Computed values

* OH/H-terminated Si(100)-(2×1) (one of each per dimer, all OH on the same side of the dimer row), band of the rock of CH3 bonded to N (mixed with the rock of CH3 bonded to C; the higher in wavenumber of 2 such; 3 modes per cell) at the reacting site after the step O-H* + Hf(NEtMe)4 → O-Hf(NEtMe)3* + HNEtMe, cell covering 1.2 square nanometres: PBEsol (remark: the product may have lower forms) harmonic wavenumber (intensity-weighted mean) 1210 cm-1